Computed values

1. CuAl2O4 (Fd-3m), +1% uniaxial strain along [111], other dimensions held: MACE-MPA-0 (machine-learned potential) strain-induced change in total energy 0.915 meV/atom, longitudinal stress in uniaxial tension (+) or compression (−) 2.983 GPa
2. VAu4 (C2/m), biaxial ε∥ = -1.6%, (001) plane: PET-OMat-S (machine-learned potential) strain-induced change in total energy 3.908 meV/atom, mean in-plane stress (negative in compression) -2.336 GPa
3. MgAl2O4 (Cmcm), +2.4% biaxial strain in the (001) plane: rigid-ion Morse (force field) strain-induced change in total energy 13.31 meV/atom, mean in-plane stress (negative in compression) 10.03 GPa
4. ScF3 (Pm-3m), -1% uniaxial strain along [110]: MACE-MPA-0 (machine-learned potential) strain-induced change in total energy 0.361 meV/atom, longitudinal stress in uniaxial tension (+) or compression (−) -0.676 GPa